Relaxed structures from a DFT study of these cases:
- C on O's site with added H near the interface of amorphous HfO2 on amorphous In3GaZn2O8
- C on O's site near the interface of amorphous HfO2 on amorphous In3GaZn2O8

They can include metastable forms and reference structures, such as a clean host or a free molecule. Learned potentials proposed many of the starting structures, and made any amorphous part.

A periodic cell (CGa10HHf40In30O159Zn20, charge +3), relaxed in r2SCAN:
261
Lattice="11 0 0 0 11 0 0 0 26.6804" pbc="T T T"
In 1.724 9.236 0.24
O 4.366 5.735 0.332
O 5.073 10.994 0.491
Ga 0.839 4.069 0.727
O 3.47 8.255 0.728
In 9.638 1.819 0.918
O 10.512 5.385 0.908
Zn 5.062 1.853 1.04
O 0.413 7.776 1.139
O 7.009 5.298 1.422
Zn 6.915 7.385 1.398
O 7.405 9.648 1.476
O 8.858 7.338 1.636
In 9.614 9.389 1.762
In 1.898 0.942 1.915
O 0.596 2.601 1.912
O 1.954 5.055 1.948
In 4.872 9.499 1.937
O 0.698 10.212 1.886
In 3.65 6.516 2.095
Zn 7.21 0.42 2.238
In 8.886 5.238 2.317
O 9.235 0.401 2.438
O 3.579 2.139 2.398
Zn 5.865 4.114 2.366
Ga 0.733 6.431 2.404
O 6.415 2.276 2.455
O 5.392 7.602 2.748
O 9.164 3.191 2.78
O 3.124 10.4 2.917
Zn 3.009 3.788 3.213
O 2.11 7.299 3.351
O 4.594 5.015 3.472
O 5.765 10.708 3.538
O 10.513 5.872 3.663
In 1.534 9.233 3.658
Zn 4.214 0.851 3.821
Zn 7.71 2.464 3.886
O 10.27 9.09 3.89
In 10.994 3.377 3.982
O 0.668 1.288 4.301
O 7.91 5.605 4.261
In 9.941 0.133 4.454
In 5.804 6.547 4.595
In 9.229 7.373 4.581
O 1.864 3.951 4.73
O 7.989 0.694 4.836
O 7.279 8.069 4.916
In 6.623 9.927 5.285
O 3.474 1.288 5.504
O 7.055 3.134 5.622
O 9.804 3.649 5.704
O 3.918 6.951 5.73
O 1.819 9.375 5.751
Ga 8.122 4.644 5.867
In 2.641 5.296 6.071
In 1.531 0.99 6.225
O 6.351 5.521 6.382
O 4.787 9.684 6.433
O 10.574 0.021 6.524
O 9.907 7.775 6.517
Ga 3.323 8.515 6.501
In 7.675 1.429 6.779
Zn 5.49 3.598 6.797
Ga 4.287 0.413 6.914
Zn 0.206 9.146 6.899
O 7.555 10.362 7.142
O 5.624 1.581 7.297
O 3.863 4.334 7.423
O 1.051 5.481 7.373
In 10.684 3.937 7.633
O 8.768 5.148 7.627
O 2.779 0.247 7.933
O 0.804 2.167 7.92
Zn 5.963 6.458 7.911
Ga 9.143 6.951 7.921
O 8.888 2.217 8.215
O 2.786 8.084 8.23
In 10.285 0.609 8.584
O 7.518 7.533 8.657
Zn 1.492 6.679 8.822
O 0.419 9.736 8.816
O 6.174 3.671 8.95
In 7.167 9.65 9.025
O 10.486 7.022 9.229
Zn 5.564 1.78 9.288
Zn 2.014 1.948 9.42
In 8.123 3.799 9.449
In 4.191 4.482 9.494
In 2.487 9.79 9.488
O 5.184 6.417 9.648
O 3.853 2.474 9.847
O 10.139 4.269 9.831
O 9.065 10.136 9.766
O 5.752 10.982 9.751
O 2.561 5.678 10.217
Ga 10.543 8.784 10.238
O 10.422 1.349 10.538
O 2.271 0.452 10.72
Ga 9.906 5.961 10.763
In 6.899 7.007 10.818
O 1.38 8.152 10.814
O 8.053 5.319 11.14
In 3.645 7.254 11.067
O 6.737 8.996 11.1
O 3.865 9.254 11.056
O 7.652 2.412 11.236
O 9.227 7.683 11.24
O 1.56 2.944 11.271
Ga 5.383 10.24 11.49
In 9.097 0.225 11.594
In 10.54 3.122 11.795
In 3.561 1.903 11.902
Zn 0.921 0.437 12.034
O 4.01 4.045 12.064
In 2.015 4.783 12.123
O 10.691 9.751 12.069
C 8.332 2.753 12.228
O 10.9 5.371 12.212
O 5.395 0.941 12.365
O 5.298 6.716 12.393
In 1.188 8.329 12.883
In 8.974 8.588 13.098
O 7.961 10.465 13.088
O 10.576 1.348 13.181
H 7.957 2.387 13.217
Ga 4.933 5.078 13.222
Zn 7.961 5.161 13.153
O 2.527 6.608 13.17
O 2.465 0.91 13.478
O 5.188 9.769 13.567
O 6.438 4.202 13.754
O 1.092 3.842 13.919
O 7.643 7.175 13.861
Zn 5.826 7.95 13.892
O 10.586 7.527 13.958
Hf 6.283 0.388 14.249
Zn 3.386 10.343 14.317
O 9.249 4.551 14.428
Hf 10.987 5.58 14.437
O 2.236 8.759 14.637
Hf 1.117 1.963 14.747
Zn 9.767 0.585 14.937
O 4.276 5.285 14.951
O 5.173 1.956 15.08
Hf 3.135 6.992 15.349
O 7.993 0.452 15.415
O 0.496 10.896 15.382
O 4.918 7.95 15.613
O 10.406 2.368 15.713
Zn 8.273 6.723 15.664
Hf 5.793 3.909 15.762
O 1.49 5.89 15.837
O 5.725 10.729 16.117
O 2.421 2.397 16.188
O 3.073 10.745 16.238
O 9.992 5.963 16.277
O 7.456 2.828 16.372
O 6.897 5.473 16.401
Hf 9.24 3.856 16.469
Hf 1.377 9.71 16.728
Hf 4.301 1.219 16.835
O 7.654 8.044 16.938
O 2.5 7.85 17.237
Hf 5.786 8.941 17.181
O 4.627 3.437 17.327
Hf 7.768 0.966 17.357
O 10.796 8.302 17.376
O 0.127 4.121 17.583
O 9.471 10.723 17.642
Hf 0.643 6.43 17.691
Hf 2.009 3.337 17.908
O 9.22 2.118 18.241
O 8.607 4.665 18.214
O 5.911 1.28 18.276
Hf 9.03 8.838 18.323
Hf 7.035 6.015 18.38
O 5.31 7.39 18.402
O 4.469 9.904 18.5
O 7.198 10.047 18.485
O 1.287 10.68 18.473
O 3.34 1.882 18.648
O 2.18 5.194 18.709
O 0.881 2.15 19.108
Hf 10.475 0.585 19.236
Hf 5.216 2.993 19.444
Hf 10.048 3.702 19.448
O 5.964 4.813 19.378
Hf 3.616 8.156 19.402
O 10.672 5.886 19.494
O 8.327 7.215 19.451
O 1.497 7.722 19.708
O 10.009 9.505 19.974
Hf 5.884 10.697 20.029
Hf 2.493 0.681 20.092
O 6.825 2.42 20.462
O 4.509 1.046 20.703
O 9.813 1.96 20.696
O 8.703 4.527 20.728
Hf 1.528 5.786 20.654
O 3.625 6.571 20.657
O 2.707 9.714 20.732
O 5.065 9.027 20.886
O 0.624 0.193 20.996
O 0.486 4.002 21.028
O 4.279 3.684 21.136
Hf 9.285 6.373 21.139
Hf 0.696 9.079 21.188
O 7.32 10.653 21.364
O 2.29 1.929 21.709
O 0.105 6.989 21.86
Hf 7.48 3.464 21.965
Hf 0.306 2.145 22.084
O 8.007 7.626 22.07
Hf 4.408 5.488 22.223
O 6.422 5.191 22.382
O 2.261 5.635 22.54
Hf 4.145 2.149 22.649
Hf 3.895 9.126 22.595
Hf 8.197 9.534 22.659
O 1.954 8.562 22.816
O 10.215 9.398 22.779
O 4.197 0.025 23.096
O 8.885 5.405 23.08
O 6.191 2.348 23.229
O 8.9 2.622 23.251
O 4.8 7.364 23.266
O 4.04 4.048 23.624
O 0.599 0.669 23.708
O 0.444 3.252 23.806
Hf 7.27 6.588 23.797
Hf 1.358 6.861 23.834
O 8.62 10.922 24.244
O 7.278 8.646 24.263
O 3.215 1.825 24.546
Hf 9.729 4.206 24.524
Hf 7.526 1.704 24.663
Hf 10.508 10.244 24.677
O 3.737 9.188 24.848
O 6.136 0.186 24.903
O 10.939 5.902 24.91
O 5.764 5.793 24.987
O 2.807 6.296 25.062
Hf 4.131 0.109 25.24
Hf 1.181 1.89 25.249
O 0.578 8.491 25.237
O 8.057 3.504 25.479
O 8.405 6.266 25.507
Hf 3.865 4.312 25.596
Hf 4.495 7.373 25.582
Hf 7.279 9.892 26.068
O 10.854 0.559 26.188
O 10.609 3.121 26.188
O 9.288 9.14 26.22
O 5.308 3.155 26.35
O 2.184 3.486 26.284
Zn 6.782 4.694 26.284
Hf 10.041 7.101 26.352
O 2.392 0.295 26.493
O 7.927 0.956 26.63
O 6.038 8.29 26.556

A periodic cell (CGa10HHf40In30O159Zn20, charge +2, net moment 1 μB), relaxed in r2SCAN:
261
Lattice="11 0 0 0 11 0 0 0 26.6804" pbc="T T T"
In 1.714 9.226 0.233
O 4.361 5.721 0.327
O 5.06 10.993 0.488
Ga 0.838 4.06 0.724
O 3.458 8.242 0.721
In 9.636 1.811 0.919
O 10.509 5.375 0.916
Zn 5.045 1.856 1.027
O 0.4 7.767 1.133
O 7 5.293 1.426
Zn 6.908 7.382 1.405
O 7.404 9.625 1.468
O 8.852 7.321 1.64
In 9.604 9.373 1.766
In 1.886 0.927 1.905
O 0.589 2.592 1.915
In 4.856 9.483 1.915
O 0.688 10.198 1.886
O 1.946 5.04 1.954
In 3.644 6.502 2.089
Zn 7.203 0.423 2.164
In 8.876 5.222 2.321
O 9.226 0.388 2.442
O 3.563 2.133 2.38
Zn 5.866 4.1 2.367
Ga 0.719 6.42 2.396
O 6.397 2.262 2.461
O 9.142 3.17 2.78
O 5.379 7.593 2.756
O 3.115 10.391 2.91
Zn 2.996 3.776 3.21
O 2.098 7.294 3.327
O 4.585 4.994 3.463
O 5.76 10.704 3.496
O 10.511 5.847 3.667
In 1.528 9.223 3.66
Zn 4.215 0.849 3.791
Zn 7.698 2.409 3.899
O 10.259 9.063 3.892
In 10.977 3.363 3.978
O 0.653 1.266 4.292
O 7.907 5.567 4.267
In 9.931 0.104 4.462
In 5.785 6.514 4.606
In 9.23 7.34 4.605
O 1.859 3.891 4.742
O 7.984 0.652 4.859
O 7.272 8.027 4.909
In 6.584 9.886 5.222
O 3.484 1.291 5.479
O 7.029 3.065 5.644
O 9.785 3.596 5.7
O 3.878 6.893 5.689
O 1.823 9.335 5.748
Ga 8.1 4.586 5.864
In 2.641 5.228 6.095
In 1.528 1.033 6.207
O 6.327 5.449 6.364
O 4.742 9.652 6.395
O 9.937 7.766 6.529
Ga 3.312 8.447 6.494
O 10.596 10.995 6.528
In 7.635 1.36 6.814
Zn 5.464 3.552 6.833
Ga 4.262 0.384 6.881
Zn 0.242 9.129 6.92
O 7.412 10.292 7.102
O 0.997 5.457 7.322
O 5.59 1.516 7.377
O 3.817 4.259 7.48
In 10.649 3.902 7.642
O 8.77 5.145 7.602
O 2.753 0.28 7.912
O 0.81 2.158 7.933
Ga 9.219 6.92 7.94
Zn 6.184 6.247 8.005
O 8.882 2.179 8.208
O 2.764 8.042 8.224
In 10.319 0.594 8.57
O 7.592 7.464 8.678
Zn 1.501 6.611 8.771
O 6.191 3.72 8.872
In 7.024 9.5 8.942
O 0.431 9.685 8.865
Zn 5.643 1.814 9.346
O 10.564 7.055 9.288
Zn 2.065 1.954 9.423
In 8.128 3.759 9.502
In 2.475 9.838 9.472
O 8.996 10.043 9.534
In 4.208 4.45 9.567
O 5.336 6.329 9.698
O 10.161 4.261 9.801
O 3.921 2.41 9.895
O 6.519 0.281 9.98
O 2.612 5.739 10.174
Ga 10.309 8.836 10.18
O 4.438 9.428 10.197
O 10.268 1.202 10.568
In 3.831 7.45 10.698
O 2.237 0.446 10.788
Ga 9.896 5.936 10.777
In 6.961 7.018 11.037
O 1.985 8.334 11.043
In 8.379 0.386 11.086
O 8.058 5.296 11.078
O 6.832 9.033 11.12
O 7.737 2.445 11.187
O 1.58 3.01 11.174
O 9.155 7.649 11.235
Ga 5.48 10.319 11.473
Zn 0.653 0.322 11.822
In 10.595 3.027 11.81
O 10.726 9.586 11.918
In 3.506 1.935 11.961
O 3.992 4.126 12.034
In 1.997 4.876 12.07
O 10.912 5.412 12.198
O 5.405 1.012 12.324
C 8.449 2.786 12.297
O 5.129 6.864 12.379
In 1.215 8.35 12.944
Zn 8.103 4.637 12.998
In 8.996 8.762 13.046
O 7.976 10.655 12.975
O 10.83 1.347 13.214
H 8.248 2.118 13.152
Ga 4.892 5.191 13.204
O 5.124 9.825 13.435
O 2.148 6.478 13.512
O 2.63 1.023 13.617
O 6.394 4.341 13.737
O 7.601 7.456 13.826
O 1.095 3.867 13.889
Zn 5.791 8.052 13.91
O 10.549 7.627 13.999
Hf 6.302 0.432 14.212
Zn 3.396 10.39 14.38
O 9.266 4.785 14.477
Hf 0.112 5.692 14.453
Hf 1.162 2.009 14.731
O 2.256 8.801 14.713
Zn 9.771 0.679 14.796
O 4.285 5.339 14.959
O 5.246 2.006 15.059
O 8.02 0.433 15.386
Hf 3.11 6.986 15.419
O 0.479 10.95 15.426
Zn 8.312 6.743 15.501
O 4.888 7.999 15.613
O 10.384 2.441 15.666
Hf 5.847 3.959 15.724
O 1.538 5.826 15.998
O 5.693 10.719 16.032
O 2.466 2.463 16.215
O 7.517 2.861 16.327
O 10.058 6.043 16.328
O 3.071 10.805 16.305
Hf 9.277 3.948 16.441
O 6.981 5.493 16.366
Hf 1.368 9.759 16.718
Hf 4.319 1.294 16.8
O 7.664 8.013 16.94
Hf 5.806 8.957 17.161
Hf 7.812 1.002 17.321
O 4.706 3.473 17.307
O 2.521 7.869 17.312
O 10.821 8.348 17.398
O 0.107 4.113 17.627
O 9.489 10.734 17.642
Hf 0.636 6.472 17.743
Hf 1.989 3.361 17.924
O 5.936 1.304 18.231
O 8.611 4.665 18.229
O 9.224 2.105 18.283
Hf 7.071 6.046 18.338
Hf 9.031 8.852 18.295
O 5.312 7.398 18.375
O 7.21 10.073 18.449
O 4.497 9.902 18.506
O 1.293 10.693 18.499
O 3.367 1.934 18.65
O 2.186 5.189 18.769
O 0.892 2.146 19.135
Hf 10.474 0.579 19.25
Hf 5.243 3.029 19.408
O 5.99 4.848 19.363
O 8.344 7.229 19.45
Hf 3.608 8.156 19.356
Hf 10.035 3.694 19.458
O 10.666 5.88 19.53
O 1.471 7.716 19.725
O 10.006 9.511 19.976
Hf 5.899 10.708 20.005
Hf 2.506 0.688 20.062
O 6.83 2.424 20.453
O 4.522 1.044 20.691
O 9.815 1.953 20.726
Hf 1.522 5.784 20.672
O 3.625 6.608 20.67
O 2.719 9.708 20.713
O 8.705 4.527 20.752
O 5.096 9.046 20.889
O 0.644 0.192 21.009
O 4.303 3.691 21.122
O 0.485 3.998 21.05
Hf 9.281 6.378 21.137
Hf 0.7 9.086 21.179
O 7.342 10.664 21.346
O 2.308 1.932 21.697
O 0.095 6.987 21.892
Hf 7.474 3.458 21.961
Hf 0.328 2.144 22.073
O 7.997 7.63 22.072
Hf 4.412 5.488 22.201
O 6.423 5.189 22.384
Hf 4.151 2.144 22.627
O 2.271 5.635 22.551
Hf 3.907 9.121 22.561
Hf 8.193 9.54 22.649
O 1.958 8.561 22.808
O 10.206 9.406 22.78
O 4.198 0.018 23.087
O 8.879 5.412 23.099
O 6.189 2.343 23.235
O 8.878 2.625 23.272
O 4.811 7.362 23.269
O 4.041 4.044 23.609
O 0.605 0.66 23.714
O 0.436 3.242 23.811
Hf 7.261 6.588 23.791
Hf 1.349 6.868 23.825
O 7.275 8.647 24.263
O 8.609 10.925 24.254
O 3.213 1.823 24.537
Hf 9.722 4.198 24.524
Hf 7.513 1.709 24.675
Hf 10.501 10.243 24.672
O 3.733 9.182 24.844
O 6.131 0.179 24.906
O 10.934 5.899 24.913
O 5.757 5.783 24.985
O 2.799 6.292 25.063
Hf 4.125 0.102 25.224
Hf 1.18 1.885 25.247
O 0.572 8.49 25.23
O 8.067 3.493 25.513
O 8.387 6.266 25.519
Hf 3.867 4.304 25.579
Hf 4.485 7.366 25.566
Hf 7.275 9.873 26.056
O 10.846 0.558 26.191
O 10.613 3.116 26.192
O 9.284 9.131 26.219
O 5.314 3.142 26.328
O 2.189 3.479 26.285
Zn 6.783 4.701 26.283
Hf 10.03 7.091 26.348
O 2.384 0.285 26.487
O 6.024 8.283 26.558
O 7.91 0.944 26.654

A periodic cell (CGa10HHf40In30O159Zn20, charge +2, net moment 1 μB), relaxed in r2SCAN:
261
Lattice="11 0 0 0 11 0 0 0 26.6804" pbc="T T T"
In 1.73 9.25 0.238
O 4.365 5.749 0.327
O 5.076 0.007 0.509
Ga 0.849 4.073 0.726
O 3.477 8.272 0.737
In 9.645 1.819 0.923
O 10.524 5.391 0.9
Zn 5.074 1.867 1.074
O 0.414 7.788 1.131
O 7.014 5.301 1.42
Zn 6.922 7.391 1.402
O 7.422 9.657 1.479
O 8.867 7.342 1.615
In 9.633 9.39 1.769
O 0.615 2.603 1.911
O 1.962 5.062 1.943
O 0.727 10.215 1.896
In 1.921 0.947 1.963
In 4.877 9.522 1.962
In 3.658 6.526 2.095
Zn 7.227 0.416 2.267
In 8.899 5.244 2.309
Zn 5.901 4.127 2.421
Ga 0.74 6.442 2.394
O 9.256 0.402 2.453
O 3.605 2.14 2.452
O 6.449 2.287 2.463
O 5.397 7.619 2.742
O 9.181 3.191 2.757
O 3.151 10.417 2.971
Zn 3.029 3.806 3.228
O 2.113 7.309 3.339
O 4.599 5.039 3.469
O 5.792 10.717 3.563
O 10.523 5.889 3.654
In 1.554 9.239 3.679
Zn 4.243 0.858 3.902
Zn 7.75 2.461 3.9
O 10.297 9.096 3.888
In 0.019 3.366 3.967
O 7.918 5.623 4.22
O 0.75 1.267 4.288
In 9.983 0.143 4.466
In 5.791 6.61 4.608
In 9.245 7.38 4.583
O 1.866 3.978 4.728
O 8.027 0.703 4.865
O 7.307 8.112 4.863
In 6.651 9.947 5.327
O 3.622 1.316 5.628
O 7.022 3.129 5.617
O 9.784 3.623 5.644
O 3.878 7.017 5.68
Ga 8.09 4.659 5.823
O 1.863 9.436 5.767
In 2.625 5.355 6.064
In 1.628 0.962 6.225
O 6.36 5.577 6.32
O 10.627 0.026 6.506
O 9.918 7.822 6.509
Ga 3.367 8.563 6.539
O 4.829 9.736 6.495
In 7.681 1.457 6.803
Zn 5.471 3.625 6.811
Zn 0.252 9.15 6.912
Ga 4.393 0.458 7.108
O 7.559 10.392 7.194
O 3.794 4.312 7.392
O 1.025 5.529 7.357
O 8.824 5.184 7.529
O 5.708 1.659 7.563
In 10.717 3.916 7.564
O 0.872 2.172 7.884
Ga 9.166 6.977 7.908
O 2.799 0.248 7.986
O 8.976 2.276 8.148
Zn 6.136 6.227 8.061
O 2.769 8.105 8.237
In 10.297 0.605 8.544
O 6.21 4.196 8.689
O 7.56 7.501 8.704
O 0.399 9.739 8.823
Zn 1.469 6.692 8.857
In 7.116 9.595 9.056
O 10.462 7.024 9.243
In 8.118 3.906 9.301
Zn 2.136 1.909 9.361
In 4.195 4.519 9.455
In 2.479 9.758 9.543
Zn 5.68 1.648 9.587
O 5.453 10.744 9.64
O 10.154 4.269 9.773
O 5.186 6.478 9.758
O 9.012 10.174 9.793
O 3.985 2.506 9.865
O 2.553 5.675 10.22
Ga 10.488 8.81 10.253
O 10.578 1.253 10.486
O 7.305 2.409 10.613
O 2.356 0.461 10.727
Ga 9.888 5.964 10.771
O 1.287 8.134 10.785
In 6.934 6.986 10.972
O 8.076 5.266 11.093
In 3.686 7.195 11.13
O 6.668 8.987 11.126
O 1.609 2.943 11.231
O 9.203 7.684 11.275
O 3.687 9.202 11.284
Ga 5.266 10.164 11.491
In 9.087 0.327 11.612
In 10.529 3.051 11.585
C 7.981 2.392 11.777
In 3.565 1.937 11.918
Zn 0.947 0.442 12
O 4.015 4.065 12.107
In 2.006 4.768 12.127
O 10.685 9.794 12.095
O 10.847 5.243 12.189
O 5.389 0.899 12.28
O 5.327 6.726 12.487
H 7.338 1.989 12.582
In 1.224 8.351 12.849
Zn 8.088 4.236 12.868
O 10.624 1.462 13.136
O 2.535 6.609 13.146
In 9.018 8.639 13.136
O 7.961 10.483 13.102
Ga 4.974 5.079 13.257
O 2.467 0.928 13.482
O 5.144 9.8 13.61
O 6.428 4.13 13.782
O 10.633 7.485 13.894
O 1.155 3.884 13.956
O 7.624 7.425 13.964
Zn 5.821 8.008 13.955
Hf 6.294 0.365 14.236
Zn 3.35 10.355 14.32
O 9.202 4.508 14.401
Hf 10.942 5.554 14.407
O 2.216 8.756 14.643
Hf 1.119 2.004 14.713
Zn 9.766 0.626 14.875
O 4.278 5.279 14.976
O 5.155 1.916 15.077
Hf 3.113 6.979 15.341
O 8.007 0.463 15.405
O 0.476 10.893 15.351
Zn 8.216 6.665 15.59
O 10.41 2.371 15.707
O 4.871 7.956 15.654
Hf 5.779 3.881 15.766
O 1.456 5.897 15.818
O 5.775 10.723 16.148
O 2.415 2.366 16.194
O 9.953 5.926 16.241
O 3.071 10.717 16.254
O 7.439 2.806 16.389
O 6.88 5.439 16.407
Hf 9.221 3.836 16.459
Hf 1.351 9.704 16.701
Hf 4.302 1.188 16.843
O 7.627 7.959 17.002
O 2.468 7.83 17.241
Hf 5.785 8.917 17.196
Hf 7.757 0.932 17.346
O 4.61 3.402 17.331
O 10.775 8.277 17.364
O 0.121 4.111 17.578
O 9.461 10.695 17.641
Hf 0.626 6.408 17.665
Hf 2.006 3.316 17.9
O 9.214 2.095 18.235
O 8.606 4.653 18.215
O 5.909 1.264 18.297
Hf 9.018 8.81 18.324
Hf 7.042 6.011 18.368
O 5.29 7.378 18.424
O 4.464 9.897 18.507
O 7.199 10.027 18.502
O 1.271 10.664 18.465
O 3.332 1.863 18.655
O 2.171 5.181 18.701
O 0.873 2.138 19.106
Hf 10.466 0.567 19.227
Hf 5.211 2.986 19.442
Hf 10.043 3.685 19.439
O 5.955 4.803 19.358
Hf 3.6 8.149 19.396
O 10.668 5.872 19.494
O 8.327 7.195 19.475
O 1.487 7.716 19.72
O 10.001 9.487 19.977
Hf 5.88 10.692 20.033
Hf 2.483 0.67 20.092
O 6.814 2.421 20.479
Hf 1.522 5.776 20.643
O 4.501 1.037 20.712
O 9.807 1.946 20.694
O 8.704 4.509 20.73
O 3.616 6.564 20.655
O 2.701 9.708 20.734
O 5.059 9.024 20.894
O 0.616 0.183 20.995
O 0.48 3.99 21.029
O 4.271 3.68 21.136
Hf 9.285 6.356 21.14
Hf 0.689 9.069 21.186
O 7.313 10.649 21.374
O 2.284 1.919 21.712
O 0.101 6.979 21.865
Hf 7.477 3.465 21.973
Hf 0.299 2.138 22.081
O 8.015 7.616 22.081
Hf 4.4 5.484 22.218
O 6.415 5.192 22.38
O 2.256 5.626 22.536
Hf 4.142 2.142 22.647
Hf 3.893 9.127 22.596
Hf 8.197 9.527 22.661
O 1.952 8.559 22.818
O 10.214 9.393 22.783
O 4.202 0.023 23.105
O 8.872 5.385 23.083
O 6.187 2.348 23.24
O 8.901 2.612 23.256
O 4.792 7.365 23.271
O 4.038 4.046 23.625
O 0.602 0.665 23.712
O 0.441 3.244 23.808
Hf 7.268 6.584 23.801
Hf 1.358 6.857 23.827
O 8.62 10.919 24.244
O 7.275 8.646 24.264
O 3.212 1.82 24.544
Hf 9.732 4.2 24.527
Hf 7.529 1.702 24.667
Hf 10.509 10.241 24.677
O 6.139 0.186 24.916
O 10.937 5.901 24.902
O 3.732 9.195 24.86
O 5.763 5.791 24.99
O 2.808 6.301 25.059
O 0.582 8.491 25.236
Hf 4.135 0.115 25.253
Hf 1.185 1.885 25.255
O 8.056 3.505 25.481
O 8.407 6.273 25.504
Hf 3.87 4.319 25.595
Hf 4.497 7.381 25.587
Hf 7.287 9.893 26.074
O 10.859 0.553 26.191
O 10.613 3.119 26.193
O 9.294 9.145 26.218
O 2.187 3.492 26.276
Zn 6.773 4.684 26.293
Hf 10.044 7.106 26.346
O 5.299 3.151 26.356
O 2.401 0.312 26.511
O 7.94 0.957 26.63
O 6.045 8.294 26.557
